Computed values

cubic gallium monoarsenide, (Si_As + O_As) complex, charge -1, spin 1/2, about C1 symmetry, nucleus: As with 4 Ga at 2.44 to 2.46 Å, 2.46 Å from the atom with the most spin by HSE (remark: this charge is never the stable one) -> arsenic-75 quadrupolar coupling constant CQ -29.0 MHz, electric field gradient asymmetry parameter 0.71, net spin within the atom's Voronoi cell 0.055 electrons, Ns↑ − Ns↓ in the atom's PAW sphere 0.004 electrons, p contribution to the site's PAW-sphere spin magnetisation 0.020 electrons, integrated d spin density inside the atomic PAW sphere 0.002 electrons
rutile germanium(IV) oxide in P4₂/mnm, (As_Ge + As_Ge) complex, charge +1, spin 1/2, about C2v symmetry, nucleus: As with 6 O at 1.81 to 1.87 Å, part of the defect, 2.95 Å from the atom with the most spin by r²SCAN on HSE06 geometries (remark: this charge is never the stable one) -> arsenic-75 quadrupolar coupling constant CQ 37.5 MHz, net spin within the atom's Voronoi cell 0.021 electrons
α-quartz silicon(IV) oxide in P3₂21, (Sn_Si + As_Si) complex, charge 0, spin 1/2, about C1 symmetry, nucleus: As with 4 O at 1.74 to 1.83 Å, part of the defect and with the most spin by DD-PBE0 on HSE06 geometries (remark: this charge is never the stable one) -> arsenic-75 quadrupolar coupling constant CQ -98.6 MHz, net spin within the atom's Voronoi cell 0.445 electrons